DFT results

orthorhombic CdSnSbP (space group #24) | r2SCAN+rVV10 | volume 29 Å³ per atom
tetragonal HfTa₄Mo₅ (space group #123) | r2SCAN | volume 17 Å³ per atom
tetragonal VBe₈Sn₇As₁₆ (space group #82) | r2SCAN | volume 22 Å³ per atom
hexagonal Re₃Ni (space group #194) | r2SCAN+rVV10 | volume 13 Å³ per atom